## hexagonal GdZnIn [P63/mmc, hexagonal]
r2SCAN meta-GGA results
interband contribution to ε_2 at 3 eV: 13
interband contribution to ε_2 at 5 eV: 8.6